Calculated properties

Compound & Symmetry & System & Theory & Remark & Electron affinity (EA) [eV] \\
\hline
ordered Hg₀.₅Zn₀.₅S₀.₇₅Se₀.₂₅ & No. 8 & (010) facet, 10.0 Å thick film & r2SCAN & - & 4.4 \\
NaO₂Cl & No. 15 & (100) facet, 11.6 Å thick film & HSE06 & - & 1.6 \\
CsHSe & No. 11 & (110) facet, 10.8 Å thick film & r2SCAN & - & 1.2 \\
SrTiF6 & R-3m & (11-20) surface, 3.6 Å film & PBEsol & - & 4.4 \\
barium copper sulfur fluoride & No. 129 & (100) facet, 16.1 Å thick film & r2SCAN & - & 1.4 \\
rubidium tin trichloride & No. 38 & (010) facet, 11.4 Å thick film & rev-vdW-DF2 & doubtful: the cells may differ in a second way, such as a distortion that only some of them made, so their differences needn't come from the stated change & 3.2 \\
RhTeBr & No. 11 & freestanding sheet, 4L & LDA & - & 5.6 \\
3R-tungsten disulfide & - & freestanding sheet, 3L & r2SCAN+rVV10 & doubtful & 4.1 \\
Rb₂MgHF₃ & - & (100)-cut slab, ~10 Å thick ({100} of the parent tetragonal lattice), outermost Rb replaced by Cs & PBEsol & - & 0.7 \\
silver chloride & - & (001)-cut slab, thickness ≈ 8 Å & LDA & - & 4.4 \\
ordered In₀.₂Ga₀.₈P₀.₄Sb₀.₆ & No. 160 & (11-20) facet, 4.2 Å thick film & PBEsol & - & 3.8 \\
ordered GaSe₀.₅S₀.₅ & - & neutral antisite Se on the Ga sublattice (Se_Ga) (next to 1 Ga, 1 S and 2 Se) in a sheet, 32-atom simulation cell & r2SCAN+D3(BJ)-ATM & doubtful & 5.1 \\
Mg₂HfO₄ & No. 12 & (100) facet, 21.1 Å thick film & rev-vdW-DF2 & - & 2.6 \\
ordered Sn₀.₅Ge₀.₅Te & No. 8 & (010) facet, 8.6 Å thick film & HSE06 & - & 3.9 \\
CdNiF₄ & - & (010)-cut slab, ~10 Å thick ({110} of the parent tetragonal lattice), outermost F replaced by Cl & r2SCAN & - & 5.1 \\
GaAl₂P₂Sb & No. 8 & (010) facet, 6.0 Å thick film & r2SCAN & - & 4.9 \\